First-principles data

[r2SCAN+rVV10] Mo_4 on β-Mo2N-structured tetragonal W2N(001), bare surface, lowest form found, unreacted with the surface (remark: this method missed its lab check; rests on an intact structure that is metastable against reacting with the surface; the slab's magnetism may be an artefact; the surface is metastable, as it has a lower form): binding energy per atom against isolated adatoms (positive if bound) = 0.67 eV, energy to detach one atom as an isolated adatom = 1.06 eV, energy per atom relative to the bulk metal = 1.15 eV, binding energy per atom against free atoms (positive if bound) = 4.84 eV, energy to split into adsorbed clusters of 2 and 2 atoms = 1.77 eV